Within r²SCAN+rVV10, the (530) surface of CdBe4Te5 (Cmc21) is found to have a γ_surf of 0.46 J m⁻².
The (10-11) surface plane of Pd5Tl3 (P-3m1) was studied in DFT (r2SCAN), where its γ_surf equals 0.82 J m⁻².
Within r²SCAN+U, at the ground state's structure, Y2Be2SiO7 (P21) is found to have a Ce(III) 5d level depth below E_C (est.) of 1.10 eV.
Within DFT (r2SCAN), Ba3Ag(PF6)8 (F222) (remark: the magnetic order is undecided) is found to have a site magnetic moment (max.) of 0.59 Bohr magnetons, a magnetisation μ_0M of 0.01 T and an energetic preference for ferromagnetism over the lowest-lying alternative ordering of 0.0 meV per magnetic atom.
Within G₀W₀@r²SCAN (with r²SCAN's spin-orbit coupling added), orthorhombic Sb2Se3 is found to have a calculated E_g,dir − E_g (G0W0+SOC) of 0.02 eV.
Within r²SCAN+rVV10, Mg2Sc3S5 (I4/mmm) is found to have a mass density of 3.26 g/cc, a signed distance to the hull of all other phases (positive above) of 23 meV/atom, a cohesive energy of 5.12 eV per atom and an electronic density of states at the Fermi level N(E_F) of 0.31 per eV per atom.
Within DFT (r2SCAN), Mg5V4O9 (P-31m) is found to have a net magnetic moment μ of 0.00 μB per atom.
PdPtIn2 (P-3m1) was studied in DFT (r2SCAN), where its mass density equals 10.86 g/cc, its signed distance to the hull of all other phases (positive above) equals 38 meV/atom, its cohesive energy equals 4.21 eV per atom and its electronic density of states at the Fermi level N(E_F) equals 0.33 per eV per atom.
Within DFT (r2SCAN), Zr4SnC3 (P63/mmc) is found to have a bulk modulus K of 170 GPa.
Within hybrid DFT (HSE06), CaMn2P2 (P-3m1) is found to have a calculated E_gap of 1.54 eV.
Ba8V15ReO40(SeO3)8 (Pm) was studied in DFT (r2SCAN), where its mass density equals 4.50 g/cc, its cohesive energy equals 5.38 eV per atom and its electronic density of states at the Fermi level N(E_F) equals 0.092 per eV per atom.
Within DFT (r2SCAN), the (001) surface plane of Er2Pt9Ga3 (C2/c) is found to have a γ_surf of 1.55 J m⁻².
Na12Nb4O15(O2) (Cm) was studied in derived from HSE06, and from the study of self-trapping (r²SCAN, with the carrier's self-interaction removed), with any spin-orbit correction, where its calculated band gap (including any spin-orbit correction) minus the self-trapped hole level depth equals 2.17 eV.
Y6Pd16Ga7 (Fm-3m) was studied in DFT (r2SCAN), where its net magnetic moment μ equals 0.00 μB per atom.
A neutral Se vacancy in Sr2Cd2P2Se (R-3m) (Se-rich) was studied in DFT (r2SCAN), where its defect formation enthalpy ΔH_f equals 5.07 eV.
Within r²SCAN+rVV10, Ag8Te (P4/nmm) is found to have a G-modulus of 21 GPa and an E of 59 GPa.
The (012) surface plane of ScNiCu2 (Pmmn) (without spin polarization) was studied in DFT (r2SCAN), where its γ_surf equals 1.62 J m⁻².
Within r²SCAN+rVV10, the (110) surface plane of TlInTeO6 (Cmmm) is found to have a γ_surf of 1.27 J m⁻².
The (100) surface plane of Sr4Bi2Te (I-42d) was studied in r²SCAN+rVV10, where its γ_surf equals 0.62 J m⁻².
Within DFT (r2SCAN), the (011) surface plane of Ba6Ti3Te2O18 (Immm) is found to have a valence band maximum below the vacuum level of 5.96 eV.
Within DFT (r2SCAN), NdErB2N4 (R32) is found to have a mass density of 7.00 g/cc.
Within DFT (r2SCAN), Na4Mg4RhBi3 (C2/m) is found to have a mass density of 4.70 g/cc, a signed distance to the hull of all other phases (positive above) of 166 meV/atom and a cohesive energy of 2.30 eV per atom.
Within DFT (r2SCAN), Ta2Fe3GaAs (R3m) is found to have a ΔH_f of -0.14 eV per atom.
Within hybrid DFT (HSE06), CaZrO3 (R-3) is found to have a calculated direct band gap of 6.56 eV.